HSE06 on r²SCAN geometries predicts that an In atom (bonded to 5 O at 2.04 to 2.22 Å) in amorphous In-Ga-Zn oxide (In:Ga:Zn = 2:1:2) (defect-free, quenched sample 5) (remark: such values missed their lab check, which had only other elements; a learned potential made the glass) has a quadrupole coupling constant C_Q of ¹¹⁵In of 116 MHz.
PBEsol gives N atom adsorption on the (111) surface of Ir (No. 225) (surface: vicinal (332) (unreconstructed), step: B (close-packed, triangular microfacet), terrace width: 12.5 Å, coverage: 1 N/8.1 Å of step, site: mid-terrace fcc hollow, coordination: 3 Ir_terrace) a Δz above the unrelaxed top layer of the terrace of 1.19 Å and a shortest N-Ir interatomic distance of 1.96 Å.